{"compound": "rhombohedral Nd1 Se2 Tl1", "space_group": "R-3m, #166", "system": "(11-20) surface, 4.2-Å-thick slab", "method": "PBEsol+SOC", "remark": "not the ground state", "magnetic moment [Bohr magnetons per atom]": 0.74}
{"compound": "Ga7P4As3", "space_group": "Cm", "system": "neutral As-on-P antisite (site 2 of 4), 42-atom cell", "method": "HSE06", "computed largest eigenvalue gap in the neighborhood of the Fermi level [eV]": 1.966, "computed HOMO-LUMO gap [eV]": 1.966}
{"compound": "hexagonal Ba1 P1 Pd1", "space_group": "P6_3/mmc, #194", "system": "(11-20) surface, 4.2-Å-thick slab", "method": "HSE06", "DOS near EF (about ±0.2 eV) [states/eV per atom]": 0.436}
{"compound": "rhombohedral Ca1 La2 O6 Zr1", "space_group": "R-3, #148", "method": "HSE06", "computed energy gap [eV]": 5.93}
{"compound": "hexagonal Au2 Nb1", "space_group": "P6/mmm, #191", "system": "Ge_Au center, 1-in-18 replacement", "method": "r²SCAN", "cell length a [Å]": 4.642, "c-axis lattice parameter [Å]": 2.766, "average bond length at the dopant site (11 nearest neighbors) [Å]": 2.864, "relative change in volume per atom [%]": -0.031}
{"compound": "tetragonal Al1 Ru4 Ti5", "space_group": "P4/mmm, #123", "system": "(101) surface, 12.0-Å-thick slab", "method": "HISS", "DOS near EF (about ±0.2 eV) [states/eV per atom]": 0.380}
{"compound": "orthorhombic Ag5 Sr2 Zn5", "space_group": "Pmmm, #47", "system": "Ca_Sr center (next to 10 Ag and 8 Zn), 1-in-4 replacement", "method": "N12", "DOS near EF (about ±0.4 eV) [states/eV per atom]": 0.442}
{"compound": "Br1 H1 I1 Y1", "system": "neutral v_Br center in a sheet, periodic cell with 36 atoms", "method": "LDA", "remark": "doubtful", "ionization potential (IP) [eV]": 4.21}
{"compound": "Ca2MnSe3", "space_group": "Cmcm", "system": "Cu substituting for Mn, 1 in 6", "method": "r²SCAN", "cell length a [Å]": 4.062, "length of lattice vector b [Å]": 13.37, "c-axis lattice parameter [Å]": 11.25, "average bond length at the dopant site (4 nearest neighbors) [Å]": 2.475, "relative change in volume per atom [%]": -1.524}
{"compound": "tetragonal iron indium selenide", "space_group": "I-42m, #121", "system": "(101) surface, 15.4-Å-thick slab", "method": "r²SCAN", "ionization potential (IP) [eV]": 5.21}
{"compound": "cubic Mg2 Rh1 Zr1", "space_group": "F-43m, #216", "system": "neutral v_Mg center (next to 4 Mg and 4 Zr), periodic cell with 32 atoms", "method": "PBEsol+DMFT", "largest long-lived d-shell local moment in the paramagnetic state [Bohr magnetons]": 0.046, "instantaneous d-shell moment (maximum over sites) [Bohr magnetons]": 1.155}
{"compound": "scheelite-type LuVO4", "space_group": "I41/a", "system": "La substituting for V, 12.5% La", "method": "r²SCAN", "remark": "doubtful: the cell's symmetry or starting geometry may have kept it from a lower structure", "largest local magnetic moment (spin contribution) [Bohr magnetons]": 0.341}
{"compound": "Co4 Cu1", "system": "(110) film, slab thickness ca. 12 Å, Miller indices {210} in the underlying cubic lattice, Pt substitution at the outermost Co positions", "method": "HSE06", "DOS near EF (about ±0.2 eV) [states/eV per atom]": 0.217, "spin polarisation near the Fermi level [%]": -3.01, "largest local magnetic moment (spin contribution) [Bohr magnetons]": 2.339}
{"compound": "hexagonal C8 La1", "space_group": "P6/mmm, #191", "method": "LDA", "DOS near EF (about ±0.2 eV) [states/eV per atom]": 0.197}
{"compound": "Ti5Ge3O", "space_group": "P63/mcm", "system": "neutral O vacancy, 36-atom cell", "method": "LDA", "DOS near EF (about ±0.4 eV) [states/eV per atom]": 0.613}
{"compound": "triclinic As3 In4 K4 P1", "space_group": "P1, #1", "method": "PET-MAD-S 1.6+D3(BJ) (machine-learned potential)", "largest normal-mode wavenumber at the simulation cell's Brillouin-zone center [cm-1]": 259.7, "mixing energy relative to KInP and KInAs in the C2/m structure [meV per atom]": 1.134}
{"compound": "beta-ditantalum nitride", "system": "(10-11) surface, 13.4-Å-thick slab", "method": "HSE06", "work function [eV]": 3.56}
{"compound": "trigonal Ir1 Ru2 Sc3", "space_group": "P-3m1, #164", "system": "(10-10) surface, 3.9-Å-thick slab", "method": "HSEsol", "work function [eV]": 2.69}
{"compound": "Li2IrSi3", "space_group": "P63/mmc", "system": "(10-10) surface, 12.9 Å film", "method": "BLYP", "remark": "doubtful: it includes the strain energy of another functional's geometry", "surface energy σ [J m-2]": 0.60}
{"compound": "tetragonal magnesium indium selenide", "space_group": "P-42m, #111", "system": "neutral v_In center, supercell size: 28 atoms, reference: pure elements", "method": "HSE06", "remark": "doubtful: it includes the strain energy of another functional's geometry", "formation energy [eV]": 4.18}
{"compound": "tetragonal Au1 La1 Pd1 Sn2", "space_group": "P4/nmm, #129", "system": "(100) surface, 4.6-Å-thick slab", "method": "HSE06", "DOS near EF (about ±0.2 eV) [states/eV per atom]": 0.557}
{"compound": "monoclinic Co4 Cr1", "space_group": "C2/m, #12", "system": "neutral v_Co center, in the cobalt-rich limit, using a cell of 30 atoms", "method": "r²SCAN", "remark": "doubtful: the cells may be in different spin or electronic states, so their differences needn't come from the stated change", "formation energy [eV]": 2.11}
{"compound": "cubic Ir3 V1", "space_group": "Pm-3m, #221", "system": "Cu_V center, 1-in-8 replacement", "method": "HSE06", "DOS near EF (about ±0.4 eV) [states/eV per atom]": 0.437}
{"compound": "cubic Au1 Ir1 V6", "space_group": "Pm-3, #200", "system": "neutral Va_Au center, supercell size: 32 atoms, reference: pure elements", "method": "r2SCAN+rVV10+SOC", "formation energy [eV]": 3.97}